{"formula": "SiGe", "sg": "R-3m", "case": "(10-10) surface, 5.7 Å film, hydrogen-capped", "xc": "PBE", "E_surf with the bulk solid and H2 molecules as reference states [J/m²]": 0.341}
{"formula": "Si5C", "sg": "I-4m2", "case": "(100) surface, 3.6 Å film, hydrogen-capped", "xc": "PET-OMAD-S (machine-learned potential)", "E_surf with the bulk solid and H2 molecules as reference states [J/m²]": -0.126}
{"formula": "SnGe3", "sg": "P3m1", "case": "(11-20) surface, 4.2 Å film, hydrogen-capped", "xc": "PET-OMAD-S (machine-learned potential)", "E_surf with the bulk solid and H2 molecules as reference states [J/m²]": 0.329}
{"formula": "diamond-cubic Ge(1 1 0) surface", "sg": "Fd-3m", "case": "film thickness: 6.0 Å, termination: H", "xc": "PBE", "E_surf with the bulk solid and H2 molecules as reference states [J/m²]": 0.239}